At the DFT-LDA level, an As-on-S substitution (As_S) (site 1 of 4) in monoclinic CsCrP2S7 in C2, No. 5 (1 in every 28 substituted) (remark: doubtful) shows a total spin magnetic moment of the cell of 11 μB and a largest on-site spin moment of 3.126 μB. At the DFT (PBEsol) level, a Br-on-I substitution (Br_I) in hexagonal CsMgI3 in P6_3/mmc, No. 194 (1 in every 18 substituted) shows a substitution energy E_sub of -0.53 eV. According to DFT (PBEsol), the (11-20) surface of CuInSn in R-3m (8.9 Å film) has a near-Fermi-level density of states (DOS, window half-width ≈ 0.2 eV) of 0.348 states/eV per atom. According to PET-MAD-S 1.6 (machine-learned potential), the (110) surface of orthorhombic PbSn2S2Se in Cmc2_1, No. 36 (d_slab = 5.7 Å) has a surface energy σ of 0.08 J m-2. At the r2SCAN meta-GGA level, Ta substituting for Ti in Ca2TiIr3 in P63/mmc (1 in 6) shows a substitution energy E_sub of 0.31 eV. At the optPBE-vdW level, an Al-on-Sn substitution (Al_Sn) in tetragonal Ag2MnSnS4 in I-4, No. 82 (1 in every 4 substituted) (remark: doubtful: it includes the strain energy of another functional's geometry) shows a substitution energy E_sub of -1.62 eV. At the PET-OMat-S (machine-learned potential) level, a Cl-on-S substitution (Cl_S) (site 1 of 2) in monoclinic Cu2CdGeS3Te in Cm, No. 8 (1 in every 12 substituted) shows a substitution energy E_sub of -0.20 eV. According to PBEsol+DMFT, a Ni-on-Fe substitution (Ni_Fe) in tetragonal FeRh2S4 in I4_1/amd, No. 141 (1 in every 4 substituted) has a long-time d-shell moment in the paramagnet (maximum over sites) of 0.887 μB and a highest instantaneous on-site magnetic moment of the d electrons of 1.993 μB. At the r2SCAN meta-GGA level, a Zr-on-Sn substitution (Zr_Sn) in rock-salt SnTe (1 in every 16 substituted) (remark: doubtful: the moment doesn't fit the electron count, so bands are partly filled on this k-mesh) shows a total spin magnetic moment of the cell of 1.361 μB and a largest on-site spin moment of 0.788 μB. At the SOGGA11 level, an In-on-Al substitution (In_Al) in orthorhombic Ag4Zn2Al in Cmmm, No. 65 (1 in every 4 substituted) (remark: doubtful: it includes the strain energy of another functional's geometry) shows a substitution energy E_sub of 0.26 eV. At the HISS level, the (110) surface of tetragonal Y3Te2Se in I4/mmm, No. 139 (d_slab = 5.9 Å) shows a work function of 3.15 eV. At the DFT (PBEsol) level, the (010) surface of orthorhombic Pt3Ni4 in Immm, No. 71 (d_slab = 7.1 Å) shows a surface energy σ of 2.45 J m-2. At the OFR2 level, a C-on-B substitution (C_B) (site 4 of 4) in triclinic W3CrB4 in P1, No. 1 (1 in every 16 substituted) shows a near-Fermi-level density of states (DOS, window half-width ≈ 0.4 eV) of 0.448 states/eV per atom. At the optB88-vdW level, the neutral H interstitial (H_i) in trigonal HfSnS2Te2 in P-3m1, No. 164 (pure-element reservoirs, 24-atom supercell) (remark: doubtful: it includes the strain energy of another functional's geometry) shows a formation enthalpy of 0.55 eV. At the r2SCAN meta-GGA level, triclinic In8N4P2SbAs in P1, No. 1 shows a mean nearest-neighbour (NN) distance of antimony for a coordination number of 4 of 2.708 angstrom. At the r2SCAN+SOC level, a neutral Nb-on-vanadium antisite (Nb_V) in trigonal NbVP in P31m, No. 157 (pure-element reservoirs, 27-atom supercell) (remark: doubtful: it includes the strain energy of another functional's geometry) shows a formation enthalpy of 0.66 eV.